First-principles data

compound, space group, case, functional, remark, result
corundum-type Ga2O3, -, "Y_Ga, neutral, defect concentration 1 × 10²⁰ cm⁻³", PBEsol (partly with r2SCAN force constants) + T-matrix and Boltzmann transport, the same calculation in r2SCAN missed its lab check, "average phonon-defect relaxation rate 1/τ at 1.5 THz, mass mismatch only 0.024 ns⁻¹; average phonon-defect relaxation rate 1/τ at 2 THz, mass mismatch only 0.089 ns⁻¹; average phonon-defect relaxation rate 1/τ at 3 THz, mass mismatch only 0.89 ns⁻¹; average phonon-defect relaxation rate 1/τ at 4 THz, mass mismatch only 6.1 ns⁻¹; average phonon-defect relaxation rate 1/τ at 6 THz, mass mismatch only 5.9 ns⁻¹; average phonon-defect relaxation rate 1/τ at 8 THz, mass mismatch only 6.2 ns⁻¹"
wurtzite ZnO, -, "In_Zn, 1×10²⁰ cm⁻³ of defects in the +1 charge state, neglecting phonon-carrier scattering", HSE06 (partly with r2SCAN force constants) + T-matrix and Boltzmann transport, the same calculation in r2SCAN missed its lab check on dopants that give free carriers; the longest shear waves are probably too slow, "average phonon-defect relaxation rate 1/τ at 0.5 THz, mass mismatch only 0.0064 ns⁻¹; average phonon-defect relaxation rate 1/τ at 1 THz, mass mismatch only 0.11 ns⁻¹"
3C-SiC, "F-43m, No. 216", "Al_C, q = +1, S = 2/2, without phonon–carrier scattering, n_def = 1×10²⁰ cm⁻³", PBEsol (partly with r2SCAN force constants) + T-matrix and Boltzmann transport, "the same calculation in r2SCAN missed its lab check on dopants that give free carriers; leaves out scattering by the defect's spin or reorientation; rough, as its electronic state depends on the k-points; sensitive to a small gap between the defect's levels", "average phonon-defect relaxation rate 1/τ at 2 THz, mass mismatch only 0.022 ns⁻¹; average phonon-defect relaxation rate 1/τ at 3 THz, mass mismatch only 0.12 ns⁻¹; average phonon-defect relaxation rate 1/τ at 4 THz, mass mismatch only 0.45 ns⁻¹; average phonon-defect relaxation rate 1/τ at 6 THz, mass mismatch only 3.6 ns⁻¹; average phonon-defect relaxation rate 1/τ at 8 THz, mass mismatch only 17 ns⁻¹; average phonon-defect relaxation rate 1/τ at 12 THz, mass mismatch only 9.2 ns⁻¹"
zinc-blende Ge0.5Si0.5, -, "Ca_Si, ordered structure, neutral charge state, off-center Ca, defect concentration 1×10²⁰ cm⁻³", PBEsol (partly with r2SCAN force constants) + T-matrix and Boltzmann transport, "the same calculation in r2SCAN missed its lab check; rough, as its electronic state depends on the k-points; the real, disordered material conducts heat much less well; rough, as an atom is too loosely held to be harmonic; rough, as it relaxed to another structure than r2SCAN's; that move may be an artifact of one k-point; rough, as its distortion may be an artifact of one k-point; sensitive to a small gap between the defect's levels", "average phonon-defect relaxation rate 1/τ at 0.5 THz, mass mismatch only 0.00033 ns⁻¹; average phonon-defect relaxation rate 1/τ at 1 THz, mass mismatch only 0.0058 ns⁻¹; average phonon-defect relaxation rate 1/τ at 1.5 THz, mass mismatch only 0.037 ns⁻¹; average phonon-defect relaxation rate 1/τ at 2 THz, mass mismatch only 0.22 ns⁻¹; average phonon-defect relaxation rate 1/τ at 3 THz, mass mismatch only 1.9 ns⁻¹; average phonon-defect relaxation rate 1/τ at 4 THz, mass mismatch only 1.2 ns⁻¹"
diamond-cubic Ge, Fd-3m, "Y on Ge's site, charge -1, Y relaxed off the site, no free-carrier scattering, 1e20 defects/cm³", HSE06 (partly with r2SCAN force constants) + T-matrix and Boltzmann transport, "the same calculation in r2SCAN missed its lab check on dopants that give free carriers; from a small supercell, whose images affect the defect strongly; rough, as an atom is too loosely held to be harmonic", "average phonon-defect relaxation rate 1/τ at 0.5 THz, mass mismatch only 0.00053 ns⁻¹; average phonon-defect relaxation rate 1/τ at 1 THz, mass mismatch only 0.0099 ns⁻¹; average phonon-defect relaxation rate 1/τ at 1.5 THz, mass mismatch only 0.074 ns⁻¹; average phonon-defect relaxation rate 1/τ at 2 THz, mass mismatch only 0.68 ns⁻¹; average phonon-defect relaxation rate 1/τ at 3 THz, mass mismatch only 1.5 ns⁻¹; average phonon-defect relaxation rate 1/τ at 4 THz, mass mismatch only 0.70 ns⁻¹"
zinc-blende InAs, -, "N_As, neutral, defect concentration 1 × 10²⁰ cm⁻³", HSE06 (partly with r2SCAN force constants) + T-matrix and Boltzmann transport, the same calculation in r2SCAN missed its lab check, "average phonon-defect relaxation rate 1/τ at 0.5 THz, mass mismatch only 0.015 ns⁻¹; average phonon-defect relaxation rate 1/τ at 1 THz, mass mismatch only 0.29 ns⁻¹; average phonon-defect relaxation rate 1/τ at 1.5 THz, mass mismatch only 2.9 ns⁻¹; average phonon-defect relaxation rate 1/τ at 2 THz, mass mismatch only 9.4 ns⁻¹"
monoclinic HfO2, "P21/c, No. 14", "Mg_Hf, 1×10²⁰ cm⁻³ of defects in the -2 charge state, neglecting phonon-carrier scattering", HSE06 (partly with r2SCAN force constants) + T-matrix and Boltzmann transport, the same calculation in r2SCAN missed its lab check on dopants that give free carriers; the host's anharmonic force constants fit less well than usual, "average phonon-defect relaxation rate 1/τ at 1.5 THz, mass mismatch only 0.73 ns⁻¹; average phonon-defect relaxation rate 1/τ at 2 THz, mass mismatch only 2.2 ns⁻¹; average phonon-defect relaxation rate 1/τ at 3 THz, mass mismatch only 13 ns⁻¹; average phonon-defect relaxation rate 1/τ at 4 THz, mass mismatch only 37 ns⁻¹; average phonon-defect relaxation rate 1/τ at 6 THz, mass mismatch only 51 ns⁻¹; average phonon-defect relaxation rate 1/τ at 8 THz, mass mismatch only 19 ns⁻¹"
ZB GaAs, -, "Sr_Ga, 1E20 defects/cm3 of charge -1, Sr relaxes away from the ideal site, phonon scattering by carriers not included", PBEsol (partly with r2SCAN force constants) + T-matrix and Boltzmann transport, "the same calculation in r2SCAN missed its lab check on dopants that give free carriers; from a small supercell, whose images affect the defect strongly; rough, as an atom is too loosely held to be harmonic", "average phonon-defect relaxation rate 1/τ at 0.5 THz, mass mismatch only 0.00092 ns⁻¹; average phonon-defect relaxation rate 1/τ at 1 THz, mass mismatch only 0.020 ns⁻¹; average phonon-defect relaxation rate 1/τ at 1.5 THz, mass mismatch only 0.24 ns⁻¹; average phonon-defect relaxation rate 1/τ at 2 THz, mass mismatch only 2.1 ns⁻¹; average phonon-defect relaxation rate 1/τ at 3 THz, mass mismatch only 2.2 ns⁻¹; average phonon-defect relaxation rate 1/τ at 4 THz, mass mismatch only 0.49 ns⁻¹"
zinc-blende InP, F-43m, "Ca on In's site, charge -1, no free-carrier scattering, 1e20 defects/cm³", r2SCAN + T-matrix and Boltzmann transport, this method missed its lab check on dopants that give free carriers, "average phonon-defect relaxation rate 1/τ at 0.5 THz, mass mismatch only 0.021 ns⁻¹; average phonon-defect relaxation rate 1/τ at 1 THz, mass mismatch only 0.39 ns⁻¹; average phonon-defect relaxation rate 1/τ at 1.5 THz, mass mismatch only 2.8 ns⁻¹; average phonon-defect relaxation rate 1/τ at 2 THz, mass mismatch only 15 ns⁻¹; average phonon-defect relaxation rate 1/τ at 3 THz, mass mismatch only 77 ns⁻¹"
α-Al2O3, R-3c, "Fe on Al's site, charge +2, 3 unpaired electrons, no free-carrier scattering, 1e20 defects/cm³", PBEsol (partly with r2SCAN force constants) + T-matrix and Boltzmann transport, the same calculation in r2SCAN missed its lab check on dopants that give free carriers; leaves out scattering by the defect's spin or reorientation, "average phonon-defect relaxation rate 1/τ at 2 THz, mass mismatch only 0.10 ns⁻¹; average phonon-defect relaxation rate 1/τ at 3 THz, mass mismatch only 0.64 ns⁻¹; average phonon-defect relaxation rate 1/τ at 4 THz, mass mismatch only 2.9 ns⁻¹; average phonon-defect relaxation rate 1/τ at 6 THz, mass mismatch only 49 ns⁻¹; average phonon-defect relaxation rate 1/τ at 8 THz, mass mismatch only 66 ns⁻¹; average phonon-defect relaxation rate 1/τ at 12 THz, mass mismatch only 30 ns⁻¹"
wurtzite AlN, P63mc, "Zr on Al's site, charge +1, no free-carrier scattering, 1e20 defects/cm³", PBEsol (partly with r2SCAN force constants) + T-matrix and Boltzmann transport, the same calculation in r2SCAN missed its lab check on dopants that give free carriers, "average phonon-defect relaxation rate 1/τ at 2 THz, mass mismatch only 0.98 ns⁻¹; average phonon-defect relaxation rate 1/τ at 3 THz, mass mismatch only 7.7 ns⁻¹; average phonon-defect relaxation rate 1/τ at 4 THz, mass mismatch only 53 ns⁻¹; average phonon-defect relaxation rate 1/τ at 6 THz, mass mismatch only 150 ns⁻¹; average phonon-defect relaxation rate 1/τ at 8 THz, mass mismatch only 63 ns⁻¹; average phonon-defect relaxation rate 1/τ at 12 THz, mass mismatch only 58 ns⁻¹"
ZnInGaO4, R3m, "W on In's site, ordered model, charge +3, no free-carrier scattering, 1e20 defects/cm³", PBEsol (partly with r2SCAN force constants) + T-matrix and Boltzmann transport, "the same calculation in r2SCAN missed its lab check on dopants that give free carriers; the change in the bonds probably reaches beyond the atoms calculated; the real, disordered material conducts heat much less well", "average phonon-defect relaxation rate 1/τ at 0.5 THz, mass mismatch only 0.0062 ns⁻¹; average phonon-defect relaxation rate 1/τ at 1 THz, mass mismatch only 0.11 ns⁻¹; average phonon-defect relaxation rate 1/τ at 1.5 THz, mass mismatch only 0.81 ns⁻¹; average phonon-defect relaxation rate 1/τ at 2 THz, mass mismatch only 11 ns⁻¹; average phonon-defect relaxation rate 1/τ at 3 THz, mass mismatch only 16 ns⁻¹; average phonon-defect relaxation rate 1/τ at 4 THz, mass mismatch only 21 ns⁻¹"